Computed values

When the elementary step CH₂CNHC* + * → CH₂CNC* + H* on Ru(0001) is calculated with RPBE//rev-vdW-DF2, the intrinsic activation energy of the surface step, from the adsorbed reactant is 1.25 eV.

We ran r2SCAN+rVV10//rev-vdW-DF2 on the reaction Zn(N(CH3)2)(C2H5)* → Zn(C2H5)* + N(CH3)2* on Mo(110) (remark: the same calculation in rev-vdW-DF2 missed its lab check; only an estimate, as no saddle converged) and found that its intrinsic activation energy of the surface step, from the adsorbed reactant is 0.11 eV and its ETS relative to the gas-phase reactant is -2.87 eV.